[ωB97M-V//ωB97X-D3(BJ)] AgCl(N2)⁺ → AgCl⁺ + N2 (gas phase) (remark: not checked against measurements): ΔE of dissociation at 0 K = 0.61 eV
[LAK] Ti6O in P-31c, r2SCAN structure: ballistic conductance per unit area across the (0001) plane = 0.335 ×10¹⁵ S/m², ballistic conductance per unit area across the (10-10) plane = 0.310 ×10¹⁵ S/m², ballistic conductance per unit area across the (11-20) plane = 0.311 ×10¹⁵ S/m², ballistic conductance per unit area across the (10-11) plane = 0.311 ×10¹⁵ S/m²
[r2SCAN+rVV10] α-cristobalite SiO2(101) surface with 4.9 single silanol groups per nm², surface O atom (bonded to Si, and to Mg of the adsorbate; 0.3 Å below the adsorbate-free surface's top heavy atom) beside the adsorbed product of the step Mg-O-H* + Hf(NMe2)4 → Mg-O-Hf(NMe2)3* + HNMe2 (earlier: MgCp2 binds at O-H and loses Cp as CpH, then H2O replaces the grafted group's Cp with OH, releasing CpH), adsorbed at an areal density of 0.61/nm² (remark: the product may have lower forms): bonded O–Si distance = 1.57 Å, O–Mg bond length to the adsorbate = 1.85 Å
[ωB97M-V//ωB97X-D3(BJ)] gaseous Cu(OH)(dmap)⁻, rearranged, anion of: (1-dimethylamino-2-propoxo)(hydroxo)copper: spin multiplicity of the lowest electronic state = 1
[harmonic transition-state theory on r2SCAN+rVV10//rev-vdW-DF2] reaction MoCp(CO)2* → MoCp(CO)* + CO* on Mo(110) (remark: the same calculation in rev-vdW-DF2 missed its lab check on barriers; close to its periodic image, so may depend on the cell's size): common logarithm of the rate constant of the back reaction in s⁻¹ per site, at 300 °C and unit coverages = 10.1
[rev-vdW-DF2//r2SCAN+rVV10] (0001) surface of rhenium carrying 8.6 F per nm² on the terrace, etch step *ReO3 + *F → ReO3F(g) (the Re is an adatom, and takes F from the terrace), surface unit cell of 1.05 nm² (remark: not checked against measurements; other bonds change too): E_rxn to the isolated products = 2.39 eV, surface reaction energy before product desorption = -0.25 eV, reaction energy of the product desorption step = 2.64 eV, product desorption energy from the most stable adsorption geometry found = 2.23 eV
[transition-state theory on optB88-vdW//r2SCAN+rVV10] β-Si3N4(0001) with 6.0 OH and 6.0 NH per nm², reaction O-H* + Hf(NMe2)4 → O-Hf(NMe2)3* + HNMe2 (Hf(NMe2)4 = tetrakis(dimethylamido)hafnium) at a full inhibitor layer of (dimethylamino)trimethylsilane (bound by SiMe3(NMe2) + H* → SiC3H9* + C2H7N; 2.0 per nm²), 1.50 nm² cell, gas at 10 Pa (remark: not checked against measurements; from a constrained structure, not a true saddle; the slab has a lower form; with estimated vibrations): Arrhenius activation energy Ea with the adsorbed state as initial state, T = 250 °C = 1.13 eV, log10 of the surface reaction rate constant relative to the adsorbed state, k in s⁻¹, T = 250 °C = 1.5, decadic logarithm of the reverse reaction rate constant, k in s⁻¹, at 250 °C = 11.8, log10 of the reactive uptake coefficient at 250 °C = -11.8
[PBE0-D3(BJ)//ωB97X-D3(BJ)] PtS(g) + e⁻ → Pt⁻(g) + S(g) (remark: not checked against measurements; includes a large, rough spin-orbit shift): thermodynamic threshold energy at 0 K = 2.12 eV
[GGA-PBEsol] L12 YTl3, crystal structure from r2SCAN: ballistic conductance per unit area across the (001) plane = 0.635 ×10¹⁵ S/m², ballistic conductance per unit area across the (110) plane = 0.641 ×10¹⁵ S/m², ballistic conductance per unit area across the (111) plane = 0.630 ×10¹⁵ S/m²
[LC-ωPBE + transition-state theory with a kT/h prefactor] near-interface Ge dangling bond with three O back-bonds at GeO2/Ge(001), 3.7 Å into the amorphous GeO2 from interface 2, total charge 0, reaction: Ge• + H2 → Ge-H + H (remark: one path at one site in one model; not checked against measurements): log₁₀ of the forward reaction rate (s⁻¹) including zero-point energy at 125 °C = -0.1, log₁₀ of the forward reaction rate (s⁻¹) including zero-point energy at 400 °C = 5.5, zero-point-corrected log10 of the reverse reaction rate in s⁻¹ at 125 °C = 9.8, zero-point-corrected log10 of the reverse reaction rate in s⁻¹ at 400 °C = 11.3
[r²SCAN] the CsCl-type RuAl(110) / 14.3 O atoms per nm² / CsCl-type RuAl(110) junction, listed from the bottom up, close-packed rows parallel (remark: this method missed its lab check; an idealized interface; the parted faces rebuild; it has moments that may be an artifact; a lower structure may exist): work of separation at the weakest cut = 1.73 J m⁻²
[PBE0-D3(BJ)//ωB97X-D3(BJ)] the gas-phase dissociation AlH2(OtBu) → AlH2 + OtBu (remark: not checked against measurements): bond dissociation energy at 0 K = 4.74 eV
[LC-ωPBE-D3(BJ)/SMD//B3LYP-D4] the aqueous cleavage of the Si-Ge bond of SiH(GeH3)(OH)-GeH3 (a cluster model of SiGe) by water, 3 further explicit waters, in pure water, direct path with no adduct (remark: this method missed its lab check; the change with temperature is unreliable; ωB97M-V's barriers for Ge and SiGe are far above those from measured etch rates): lg(k/s⁻¹) per bond from Eyring theory in pure H2O at 80 °C = -3.0, lg(k/s⁻¹) per bond from Eyring theory in pure H2O at 160 °C = -1.6
[HSE06 on r2SCAN geometries] a-In–Ga–Zn–O with cation ratio In:Ga:Zn = 2:3:1, O atom (bonded to 1 In and 2 Ga; 3.92 Å from the defect) at interstitial H (charge +1; as a hydroxyl; nearest metals Ga at 2.4 Å, Ga at 2.5 Å, Ga at 2.8 Å, Ga at 2.8 Å and In at 3.2 Å) (remark: such values missed their lab check; a learned potential made the glass): NQCC C_Q for ¹⁷O = 5.01 MHz
[DD-PBE0 on HSE06 geometries] wurtzite AlN in P63mc, O on N's site, charge 0, spin 1/2, about Cs symmetry, nucleus: Al with 1 O at 1.85 Å and 3 N at 1.86 to 1.89 Å, 3.21 Å from the atom with the most spin (remark: this charge is never the stable one): ²⁷Al nuclear quadrupole coupling constant (NQCC) = 8.64 MHz, integrated spin magnetization in the atom's Voronoi volume = 0.011 electrons
[HSE06 + Boltzmann transport with a constant relaxation time] A15 Nb3Si, crystal structure from r2SCAN (remark: the same calculation in r2SCAN missed its lab check on Hall coefficients for a constant mean free path; the lattice has imaginary phonons at 295 K in one or more functionals): ordinary Hall coefficient R0 in the weak-field limit at 295 K (negative for electron-like carriers) = 0.886 ×10⁻¹⁰ m³/C